Computed values

Ni(cyclo[CCHCHCHCH]) adsorbed on Ni-terminated δ-Ni2Si(100) (axes b < a < c) by r2SCAN+rVV10//rev-vdW-DF2 (remark: the same calculation in rev-vdW-DF2 missed its lab check) -> ΔEf (vs. Ni(s), CH4(g), H2(g)) 5.72 eV
adsorbed CH3NC(CH3)O on Ru(0001) by optB88-vdW//rev-vdW-DF2 (remark: the same calculation in rev-vdW-DF2 missed its lab check) -> E_f (vs. CH4(g), NH3(g), H2O(g), H2(g)) 1.64 eV
Al/Ir-terminated IrAl(110) with adsorbed IrHF5 by r2SCAN+rVV10//rev-vdW-DF2 (remark: the same calculation in rev-vdW-DF2 missed its lab check; some starts fell apart, so it may be short-lived) -> ΔEf (vs. Ir(s), HF(g), H2(g)) 0.34 eV
adsorbed CH2CHCC on Mo(110) by r2SCAN+rVV10//rev-vdW-DF2 (remark: the same calculation in rev-vdW-DF2 missed its lab check) -> ΔEf [CH4(g)/H2(g) reference] 3.04 eV
one N atom replacing one O atom in amorphous In-Ga-Zn oxide (In:Ga:Zn atomic ratio 1:4:1), on a threefold O site with Ga neighbors at 1.80, 1.81 and 2.03 Å in the pristine host, Fermi energy at the conduction band edge, with respect to ½N2 and ½O2 by r²SCAN (remark: a learned potential made the glass; not checked against measurements, and a related check on crystals missed; a single hole may be bound too weakly; one site in one model) -> formation energy in charge state 0 4.63 eV
AlClI3 adsorbed on Al-terminated θ-CuAl2(001) by rev-vdW-DF2 (remark: this method missed its lab check; an adsorbate has partly split; some starts fell apart, so it may be short-lived) -> formation energy w.r.t. Al(s) + HCl(g) + HI(g) + H2(g) -6.33 eV
N on O's site in amorphous Ga2O3, at an O site originally bonded to Ga at 1.86 Å, Ga at 1.90 Å, Ga at 1.92 Å, Fermi level at the conduction band minimum, against ½N2 and ½O2 by HISS (remark: a learned potential made the glass; not checked against measurements, and a related check on crystals missed; a single hole may be bound too weakly; one site in one model) -> formation energy in charge state 0 4.98 eV
RhCp adsorbed on Rh(111) precovered with 7.9 CO per nm², A = 1.01 nm² by rev-vdW-DF2 (remark: this method missed its lab check on clean surfaces) -> ΔEf (vs. Rh(s), CH4(g), H2(g)) 4.82 eV, shift in adsorption energy vs. the clean surface (positive if weaker) -0.26 eV
SiH3SiH2SiH2 adsorbed on Si-terminated C54-TiSi2(111) by RPBE//rev-vdW-DF2 (remark: the same calculation in rev-vdW-DF2 missed its lab check) -> ΔEf [SiH4(g)/H2(g) reference] 0.43 eV
TaNBr3 adsorbed on N-terminated ε-TaN(10-11) by optB88-vdW//rev-vdW-DF2 (remark: the same calculation in rev-vdW-DF2 missed its lab check) -> formation energy w.r.t. Ta(s) + HBr(g) + NH3(g) + H2(g) -7.92 eV
adsorbed SiH2Cl on Ir(111) by optB88-vdW//rev-vdW-DF2 (remark: the same calculation in rev-vdW-DF2 missed its lab check) -> E_form (ref. SiH4(g), HCl(g), H2(g)) -2.38 eV
an interstitial N2 molecule in amorphous In-Ga oxide (In:Ga = 2:1), at a site beside a void where it rests at charge 0 as an N2 molecule, with N bonded to no metal, and N bonded to no metal, Fermi level at the conduction band minimum, against N2 gas by r²SCAN (remark: a learned potential made the glass; not checked against measurements; without dispersion; one site in one model) -> formation energy in charge state 0 0.90 eV
one Cl atom replacing one O atom in amorphous In-Ga-Zn oxide (In:Ga:Zn atomic ratio 2:3:1), O site, original bond lengths 1.83 Å (Ga), 2.01 Å (In), 2.33 Å (In), Fermi energy at the CBM, relative to ½Cl2 and ½O2 by HSE06 (remark: a learned potential made the glass; not checked against measurements; one site in one model; the ion has left its site, so it's more like an interstitial near a neutral vacancy) -> formation energy in charge state -1 2.46 eV
fluorine incorporated in place of oxygen in an amorphous In-Zn-O network (In-to-Zn ratio of 5 to 1), in place of an O atom that was bonded to Zn at 1.97 and 2.01 Å and In at 2.16 and 2.18 Å, Fermi level at the bottom of the conduction band, with 1/2 F2 and 1/2 O2 as references by HSE06 (relaxed in HSE06) (remark: a learned potential made the glass; not checked against measurements; one site in one model) -> formation energy in charge state +1 -1.38 eV, formation energy in charge state -1 1.12 eV
fluorine incorporated in place of oxygen in an amorphous In-Zn-O network (In-to-Zn ratio of 1 to 3), in place of an O atom that was bonded to Zn at 1.92 and 2.15 Å and In at 2.17 and 2.43 Å, Fermi level at the bottom of the conduction band, with 1/2 F2 and 1/2 O2 as references by HSE06 (remark: a learned potential made the glass; not checked against measurements; one site in one model) -> formation energy in charge state +1 -1.27 eV
interstitial F in amorphous In-Zn oxide (In:Zn = 1:2), at a site where it rests at charge -1 as a fluoride ion, with F bonded to In at 2.16 Å, In at 2.23 Å, Fermi level at the conduction band minimum, against ½F2 by HSE06 (remark: a learned potential made the glass; not checked against measurements; one site in one model) -> formation energy in charge state -1 -3.05 eV
OSiO adsorbed on Si-terminated NbSi2(10-12) by optB88-vdW//rev-vdW-DF2 (remark: the same calculation in rev-vdW-DF2 missed its lab check) -> E_form (ref. H2O(g), SiH4(g), H2(g)) -2.93 eV
interstitial-type H defect near the boundary of non-crystalline Al2O3 on non-crystalline SiO2, depth of 3.5 Å in amorphous SiO2 from interface 2, 1 O neighbor(s) in charge state +1, 2 Al neighbor(s) in charge state -1, EF = E_VBM of a-Al2O3, referenced to molecular H2 by r²SCAN (remark: one site in one model; not checked against measurements) -> defect formation energy in charge state 0 2.26 eV
N/Ti-terminated TiN(100) with adsorbed Ti(NH3)I4 by optB88-vdW//rev-vdW-DF2 (remark: the same calculation in rev-vdW-DF2 missed its lab check) -> formation energy w.r.t. Ti(s) + HI(g) + NH3(g) + H2(g) -9.58 eV
atomic O surface species on the Si-terminated (110) face of Mo3Si by r2SCAN+rVV10//rev-vdW-DF2 (remark: the same calculation in rev-vdW-DF2 missed its lab check) -> ΔEf [H2O(g)/H2(g) reference] -0.60 eV
SiHOC(CH3)(CHC(CH3)(O)) adsorbed on Ni/Si-terminated NiSi(010) (axes b < a < c) by RPBE//rev-vdW-DF2 (remark: the same calculation in rev-vdW-DF2 missed its lab check) -> E_f (vs. CH4(g), H2O(g), SiH4(g), H2(g)) 5.03 eV
interstitial hydrogen near the interfaces of a ZrO2/SiO2 bilayer dielectric on Si(001), 1.0 Å into the Si from interface 1, the upper (001) face of Si against SiO2, bonded to 2 Si at charge +1, bonded to 1 Zr at charge -1, Fermi level at the VBM of Si, against H2 molecules by r²SCAN (remark: one site in one model; its depth differs with its charge; not checked against measurements) -> defect formation energy in charge state -1 0.48 eV
CH2N adsorbed on W(110) by rev-vdW-DF2 (remark: this method missed its lab check) -> E_form (ref. CH4(g), NH3(g), H2(g)) -0.29 eV
CH2OH adsorbate on Al-terminated γ-TiAl (110) by RPBE//rev-vdW-DF2 (remark: the same calculation in rev-vdW-DF2 missed its lab check) -> E_form (ref. CH4(g), H2O(g), H2(g)) 1.65 eV